Computed values

| compound | symmetry | method | result |
|---|---|---|---|
| orthorhombic Y3CoGe7 | Amm2 | r2SCAN | V_zz(Co) 1.52 ×10²¹ V/m²; EFG asymmetry (Co) 0.54; Co quadrupolar coupling magnitude 15.4 MHz; frequency of the uppermost Co NQR line 3.20 MHz |
| monoclinic CsTl2WCl8 | P2/m | r2SCAN+U+rVV10 shifted to the HSE06 gap | n_∞ 2.21; high-frequency dielectric constant ε_∞ 4.89; optical constant n at 589 nm 2.04; Δn (long-wavelength limit) 0.395; birefringence at 589 nm 0.175; absorption threshold for vertical transitions at α = 1 μm⁻¹ 1.31 eV |
| Rb3Sm(BO3)2 | P-3m1 | r2SCAN | electron effective mass in the ab plane 0.66 m0; effective electron mass in the c direction 0.41 m0 |
| tetragonal CeTh3S8 | I4/mmm | r2SCAN | electron band mass 14.00 m0 |